Formula	Symmetry	Functional	Remark	Mixing enthalpy with respect to Immm NbCu2 and Immm VCu2 [meV per atom]
monoclinic Cu4VNb	C2/m	WC	doubtful: it includes the strain energy of another functional's geometry	0.649